First-principles data

Pd<sub>2</sub>MnTe<sub>4</sub> in I4<sub>1</sub>/amd by HSE03 -> density of states within about 0.4 eV of the Fermi level 0.548 states/eV per atom, spin polarisation near the Fermi level -17.09 %, largest spin moment on one atom 4.470 μB
titanium trialuminide in I4/mmm, vanadium substituting for Ti (site 1 of 2), 12.5% V-doped by r²SCAN+D3(BJ)-ATM -> density of states within about 0.4 eV of the Fermi level 0.361 states/eV per atom
Nb<sub>2</sub>Pt<sub>3</sub> in C2/m, Au substituting for Pt (next to 8 Nb and 4 Pt), 1 of 21 replaced by LDA -> density of states within about 0.4 eV of the Fermi level 0.645 states/eV per atom
Hf<sub>2</sub>TaS<sub>5</sub>Te in P3m1, neutral interstitial Hf, 36 atoms/cell by r²SCAN+D3(BJ) -> density of states within about 0.4 eV of the Fermi level 0.280 states/eV per atom
RhPtNiAl3 in P4mm, Pb substituting for Al (next to 5 Al, 4 Ni and 4 Pt), 1 in 12 by LDA -> density of states within about 0.4 eV of the Fermi level 0.382 states/eV per atom
TaPt7 in C2/m by HSE06 -> density of states within about 0.4 eV of the Fermi level 0.532 states/eV per atom
Nb<sub>3</sub>Ag<sub>2</sub> in Fmmm by HISS -> density of states within about 0.4 eV of the Fermi level 0.491 states/eV per atom
Ge<sub>3</sub>C<sub>2</sub> in I-4m2, In substituting for Ge (site 1 of 4), 3.33% In-doped by LDA -> density of states within about 0.4 eV of the Fermi level 0.093 states/eV per atom